## Sc2Mn2FeCo3C2 in Fmmm
PBEsol+DMFT results
max. long-lived d moment (PM state): 1.283 Bohr magnetons
largest instantaneous d-shell magnetic moment: 2.208 Bohr magnetons
quasiparticle mass enhancement factor m*/mb: 2.347

## infinite-layer SrCuO2 in P4/mmm, Ca incorporated on the Sr sublattice, 1 in every 8 substituted
PBEsol+DMFT results
max. long-lived d moment (PM state): 0.159 Bohr magnetons
largest instantaneous d-shell magnetic moment: 0.754 Bohr magnetons

## MnTe2 in P-3m1, Ga substituting for Mn, 1 in 9
PBEsol+DMFT results
max. long-lived d moment (PM state): 3.275 Bohr magnetons
largest instantaneous d-shell magnetic moment: 3.478 Bohr magnetons

## CrMn2Pt in P4/mmm, Cu substituting for Mn, 12.5% Cu
PBEsol+DMFT results
max. long-lived d moment (PM state): 3.050 Bohr magnetons
largest instantaneous d-shell magnetic moment: 3.349 Bohr magnetons

## Pd3Ni7 in P-6m2, Fe incorporated on the Ni sublattice (site 2 of 4), doped with 14.3% iron
PBEsol+DMFT results
max. long-lived d moment (PM state): 2.381 Bohr magnetons
largest instantaneous d-shell magnetic moment: 2.689 Bohr magnetons

## W2MoSiC4 in P3m1, neutral Si-on-Mo antisite defect, 32-atom simulation cell
PBEsol+DMFT results
max. long-lived d moment (PM state): 0.214 Bohr magnetons
largest instantaneous d-shell magnetic moment: 1.747 Bohr magnetons

## TiTaIr2Co4 in Pmm2
PBEsol+DMFT results
max. long-lived d moment (PM state): 0.277 Bohr magnetons
largest instantaneous d-shell magnetic moment: 1.579 Bohr magnetons
quasiparticle mass enhancement factor m*/mb: 1.407

## CrRh3 in Pm-3m, vanadium incorporated on the Cr sublattice, 1 in every 8 substituted
PBEsol+DMFT results
max. long-lived d moment (PM state): 1.677 Bohr magnetons
largest instantaneous d-shell magnetic moment: 2.639 Bohr magnetons

## CrRhNi6 in P-6m2, Au incorporated on the Ni sublattice (site 1 of 2), 1 in every 18 substituted
PBEsol+DMFT results
max. long-lived d moment (PM state): 3.273 Bohr magnetons
largest instantaneous d-shell magnetic moment: 3.596 Bohr magnetons

## FePt3 in P4/mmm
PBEsol+DMFT results
max. long-lived d moment (PM state): 2.875 Bohr magnetons
largest instantaneous d-shell magnetic moment: 3.022 Bohr magnetons

## PtNiCu2 in I4/mmm, Co substituting for Ni, 1 in 8
PBEsol+DMFT results
max. long-lived d moment (PM state): 1.677 Bohr magnetons
largest instantaneous d-shell magnetic moment: 1.879 Bohr magnetons

## Ba3SrRu2O9 in P-3m1, Mn incorporated on the Ru sublattice, 1 in every 6 substituted
PBEsol+DMFT results
max. long-lived d moment (PM state): 2.898 Bohr magnetons
largest instantaneous d-shell magnetic moment: 3.138 Bohr magnetons

## MnIr4Ga3 in I4/mmm, Fe substituting for Mn, 1 in 4
PBEsol+DMFT results
max. long-lived d moment (PM state): 3.856 Bohr magnetons
largest instantaneous d-shell magnetic moment: 3.973 Bohr magnetons

## Nb2CN in P63/mmc, B incorporated on the C sublattice, 1 in every 8 substituted
PBEsol+DMFT results
max. long-lived d moment (PM state): 0.077 Bohr magnetons
largest instantaneous d-shell magnetic moment: 1.645 Bohr magnetons

## BaIrRhCu(11-20) slab in R3m, thickness t = 6.5 Å
PBEsol+DMFT results
max. long-lived d moment (PM state): 0.172 Bohr magnetons
largest instantaneous d-shell magnetic moment: 1.209 Bohr magnetons
quasiparticle mass enhancement factor m*/mb: 1.076

## NbNi2(001) slab in I4/mmm, thickness t = 15.6 Å
PBEsol+DMFT results
max. long-lived d moment (PM state): 0.145 Bohr magnetons
largest instantaneous d-shell magnetic moment: 1.772 Bohr magnetons
quasiparticle mass enhancement factor m*/mb: 1.286